Task: estimate the DFT-PBEsol result for the band of the O-H stretch of OH bonded to Hf (the higher in wavenumber of 2 such; one mode per cell) at the reacting site after the step Hf-O-H* + SiMe3(NMe2) → Hf-O-SiMe3* + HNMe2 (earlier: HfCl4 binds at O-H and loses Cl as HCl, then H2O replaces the grafted group's Cl with OH, releasing HCl (three times)) on SiO2(101) (α-cristobalite, 4.9 single silanols/nm²) (simulation cell of 1.6 nm²) (remark: such values missed their lab check in r2SCAN+rVV10; another conformer than in r2SCAN+rVV10; the product may have lower forms).
Answer: harmonic wavenumber 3749 cm-1

Q: What does rev-vdW-DF2//r2SCAN+rVV10 give for the reaction AsH2* → AsH* + H* (decomposition of an adsorbed fragment; the group's H moves to a surface Ge atom that is three or more bonds from its site, and its As atom bonds to a surface Ge atom that is two bonds from its site) at the two atoms of one dimer (Ge-AsH2 and Ge-H) on Ge(001)-(2×1) with no spectator adsorbates around the reaction site (surface supercell of 2.56 nm²) (remark: not checked against measurements)?
A: The reaction energy (to the product, at the best site found) is -0.16 eV.

Task: estimate the DFT-r2SCAN result for a C dangling bond (backed by three Si) with added H near the interface of nitrided SiO2 on 4H-SiC(11-20) (0.8 Å deep in the 4H-SiC, measured from interface 1) (remark: one site in one model; a lower structure may be missing; the same calculation in HSE06 missed its lab check).
Answer: passivation reaction energy (negative if exothermic) exchanging atoms with H2 molecules (Fermi level at mid-gap of 4H-SiC) -2.04 eV

Q: What does transition-state theory on RPBE//r2SCAN+rVV10 give for the reaction BH2* + H* → BH* + H2(g) (elimination from an adsorbed fragment; the group's H leaves with the other site's H) at two neighbouring atoms of a step's edge (Si-BH2 and Si-H) on Si(001)-(2×1) with SB steps lacking rebonded edge atoms and H passivation away from the reaction site (surface supercell of 4.73 nm²) (remark: not checked against measurements; a spin crossing wasn't calculated)?
A: The log10 of the rate constant of crossing the barrier in s⁻¹ (400 °C) is -4.6, the log10 of the rate constant of crossing the barrier in s⁻¹ (600 °C) is -0.5, the log10 of the rate constant of crossing the barrier in s⁻¹ (800 °C) is 2.1 and the log10 of the rate constant of crossing the barrier in s⁻¹ (1000 °C) is 3.8.

Q: What does DFT-r2SCAN give for ZnTe (F-43m) with Ga replacing 3.12% of the Zn atoms (5.6×10²⁰ cm⁻³) (periodic impurity array (q = 0), undoped r2SCAN+rVV10 latt. params., w/o SOC) (remark: not checked against measurements; its carriers are neither clearly free nor bound)?
A: The mean energy of the minority-spin Ga s level in the conduction band (above the valence band edge) is 1.96 eV, the bottom of the minority-spin Ga s level in the conduction band (above the valence band edge) is 1.75 eV, the top of the minority-spin Ga s level in the conduction band (above the valence band edge) is 2.06 eV, the filling of the minority-spin Ga s level in the conduction band is 2 % and the share on Ga of the minority-spin Ga s level in the conduction band is 30 %.

Q: What does HSE06 on r2SCAN geometries give for an O atom (bonded to 2 In and 1 Zn; to 2 In and 2 Zn without the defect; 3.17 Å from the defect) at an O vacancy (charge +2; the missing O was bonded to 1 In, 1 Ga and 2 Zn; nearest metals Ga at 2.3 Å, Zn at 2.3 Å, Zn at 2.5 Å, In at 2.6 Å and Zn at 3.1 Å) in amorphous 3:2:1 indium-gallium-zinc oxide (remark: such values missed their lab check; a learned potential made the glass)?
A: The quadrupole coupling C_Q of ¹⁷O is 5.37 MHz.

Task: estimate the CCSD(T) with measured sublimation enthalpies result for the reaction Rh(CH2CHCH2)(CO)2(g) + 4 O2(g) → Rh(s) + 5 CO2(g) + 5/2 H2(g).
Answer: reaction enthalpy at 298 K -18.14 eV

Q: What does DFT-PBEsol give for P42/nmc-phase ZrO2 whose cation sites are 6.25% Mg and whose O sites are 3.12% vacant, the vacancies compensating the dopant (in-plane lattice fixed to the polar phase's (111) plane at 0% biaxial strain, most stable orientation of this phase, one Zr30Mg2O62 special quasirandom structure) (remark: the same calculation in r2SCAN+rVV10 missed its lab check)?
A: The energy relative to the polar Pca21 film is -12.0 meV per formula unit.

Task: estimate the r2SCAN molecular dynamics result for the N recoil in B1 N1 in #216 (PKA coordinated by 4 B, 184-atom supercell, 0 K, recoil direction [-0.2 -1 -0.57], 29° from the direction to a bonded neighbor, impact parameter 0.8 Å with the B atom 1.4 Å ahead, single trajectory, PKA energy 35.7 eV).
Answer: potential energy over the perfect crystal's (at 2.54 fs) 7.09 eV, potential energy over the perfect crystal's (at 3.58 fs) 12.77 eV, potential energy over the perfect crystal's (at 5.3 fs) 15.03 eV, potential energy over the perfect crystal's (at 8.21 fs) 17.14 eV, potential energy over the perfect crystal's (at 11.71 fs) 22.34 eV and potential energy over the perfect crystal's (at 17.1 fs) 25.18 eV

Task: estimate the LAK on r2SCAN geometries result for a Zn atom (bonded to 5 O; to 4 O without the defect; 3.95 Å from the defect) at an O vacancy holding one H (charge +1; as H on metal; the missing O was bonded to 2 In, 1 Ga and 1 Zn; nearest metals Ga at 1.9 Å, In at 2.3 Å, Zn at 2.5 Å, In at 2.7 Å and In at 3.9 Å) in amorphous 4:1:1 indium-gallium-zinc oxide (remark: such values missed their lab check; a learned potential made the glass).
Answer: quadrupole coupling C_Q of ⁶⁷Zn 15.9 MHz

Q: What does r2SCAN+rVV10//rev-vdW-DF2 give for the splitting of surface-bound ScCl3 into surface-bound ScCl2 and Cl on the Al/Sc-terminated (111) face of Al3Sc already carrying 5.2 C2H5 adsorbates per square nanometer (A = 1.16 nm²) (remark: the same calculation in rev-vdW-DF2 missed its lab check on clean surfaces' barriers; the saddle has no imaginary mode on a rigid slab; the layer rearranges into a higher form than its reference, and a lower one may exist; getting through the layer probably has a higher barrier)?
A: The activation barrier from the adsorbed reactant is 0.55 eV and the energy of the transition state relative to the gas-phase reactant is -0.80 eV.

Q: What does LAK on r2SCAN geometries give for an O atom (bonded to 2 In and 1 Zn; 3.24 Å from the defect) at interstitial H (charge -1; as H on metal; nearest metals Zn at 1.7 Å, In at 1.8 Å, Zn at 2.7 Å, Zn at 2.8 Å and Zn at 3.0 Å) in amorphous 2:1:3 indium-gallium-zinc oxide (remark: such values missed their lab check; a learned potential made the glass; usually not the lowest form at this charge; includes a lasting rearrangement of the glass)?
A: The quadrupole coupling C_Q of ¹⁷O is 4.27 MHz.

Q: What does RPBE//rev-vdW-DF2 give for the elementary step SiCl4* → SiCl3* + Cl* on the Si termination of Mo3Si(110) at 8.9 nm⁻² C precoverage (A = 1.35 nm²) (remark: the surface itself rearranges; may include a further rebuilding of the surface; a lower path may have been missed; the reactant is unbound in this method, so this means little)?
A: The activation barrier from the adsorbed reactant is 0.85 eV.

Q: What does r2SCAN+rVV10 give for the reaction Si-O + CH3OH → Si-OCH3 + H-O of one molecule with one Si-O bond in H-free amorphous silicon oxycarbide with 9 at.% C (Si42C10O64 model) (at one typical 1.67 Å bond, attacked Si bonded to 3 O and 1 C, leaving O bonded to 2 Si at 131° to the bond, before the molecule arrives) (remark: the glass is a bond-switching model)?
A: The Bader charge of the attacked Si is 3.09 e and the Bader charge of the leaving O is -1.62 e.

Q: What does DFT-HSE06 give for N_Si + H near the SiO2/Si(001) interface (model 3) (0.8 angstroms inside the SiO2 (amorphous) from interface 1) (remark: one site in one model)?
A: The net spin moment (charge state 0) is 0.00 μB.

Task: estimate the HSE06 ΔSCF on r2SCAN+rVV10 geometries result for an N atom (in H3N2; bonded to 2 H and N; accepting an H bond from N, donating an H bond to N) of the adsorbed product of the step NH2* + N2H4 → NHNH2* + NH3 on NH2/H-terminated GaN(10-10) (one NH2 on each top-layer Ga, one H on each top-layer N) (adsorbed at an areal density of 1.01/nm²) (remark: not checked against measurements; the product may have lower forms).
Answer: core-level N 1s binding-energy shift (relative to N bonded to 2 H and N in gaseous N2H4) -2.10 eV

Task: estimate the optB86b-vdW on r2SCAN geometries result for vacancy-mediated migration of silver in Ni2 Si1 in #62 (Ni-site species + V_Ni pair, cell setting b < a < c, chemical-potential range cut off by elemental precipitation or spontaneous vacancies, stability against other compounds not imposed) (remark: the same calculation in r2SCAN missed its lab check; diffusion in real samples may be far faster).
Answer: activation energy of diffusion with equilibrium vacancies (Ni-rich) 2.17 eV and activation energy of diffusion with equilibrium vacancies (Si-rich) 1.36 eV

Q: What does RPBE on r2SCAN+rVV10 geometries give for a shorted capacitor of wurtzite Al0.67Sc0.33N (0001) on Al(111) and under Ru(0001) (8 cation planes thick, ordered alloy with zigzag chains of the rarer cation, fcc Al and hcp Ru strained to fit the film, abrupt single-domain model) (remark: not checked against measurements; an electrode reconstructed; such voltages were far off in lab checks, mostly with the wrong sign)?
A: The built-in voltage (top electron barrier minus bottom, at zero displacement field) is 0.47 V.

Task: estimate the r2SCAN+rVV10 result for the hydroxylated, reconstructed SrO-terminated (001) surface of tetragonal SrTiO3, with OH bridging two Sr and lattice OH, after replacing 0.8 OH per nm² by Cl (cell area 1.21 nm²).
Answer: mean Bader charge before the modification (surface Sr bonded to 1 Cl of the added atoms) 1.63 e, mean Bader charge after the modification (surface Sr bonded to 1 Cl of the added atoms) 1.62 e, mean length of the intact back bonds to O before the modification (surface Sr bonded to 1 Cl of the added atoms) 2.613 Å and mean length of the intact back bonds to O after the modification (surface Sr bonded to 1 Cl of the added atoms) 2.597 Å

Task: estimate the rev-vdW-DF2 result for SiH3SiH2SiH2 adsorbed on Si-terminated tetragonal MoSi2(112) precovered with 2.4 (CH3)3CN per nm² (1.65 nm² cell) (remark: this method missed its lab check on clean surfaces).
Answer: formation energy (against SiH4(g) and H2(g)) -0.44 eV

Q: What does DFT-r2SCAN give for a complex of a vanadium atom occupying a silicon lattice site and silicon on the carbon site in 4H-SiC (4H polytype, +1 charge state, at the C site with 4 Si neighbors at 1.89 Å and the Si site with 4 C neighbors at 1.88–1.89 Å) (remark: such values missed their lab check; the frozen core may make Si's shifts 10 to 20% too large)?
A: The initial-state Si 2p binding-energy shift from the perfect crystal (one atom 1.1 Å from the defect's centre) is -1.94 eV, the initial-state Si 2p binding-energy shift from the perfect crystal (mean over 3 atoms 2.9 Å from the defect's centre) is -0.17 eV and the initial-state Si 2p binding-energy shift from the perfect crystal (mean over 3 atoms 3.5 Å from the defect's centre) is 0.65 eV.

Task: estimate the HISS result for Al on Sc's site in cubic Sc2O3 in Ia-3 (on the Sc site with 6 O neighbours at a mean 2.12 Å, net spin 1 μB at charge +1 and 0 μB at charge 0, in a metastable form at charge 0).
Answer: mass-weighted displacement ΔQ between the charge states (+1/0) 2.84 amu^½ Å and largest displacement of an atom between the charge states (+1/0) 0.41 Å

Q: What does r2SCAN with HSE06 band edges give for a niobium atom occupying an indium lattice site in Al3 As4 In1 in #215 (ordered alloy, chemical potentials referenced to the elemental phases) (remark: not checked against measurements)?
A: The formation energy with Fermi level in mid gap is 1.62 eV and the most stable charge with Fermi level in mid gap is 0.00 e.

Q: What does rev-vdW-DF2 give for H transfer from adsorbed Cp to the Al/Ru-terminated RuAl(110) surface to form cyclo[CCHCHCHCH]* and H* (remark: not checked against measurements)?
A: The reaction energy (each species adsorbed separately) is 0.02 eV.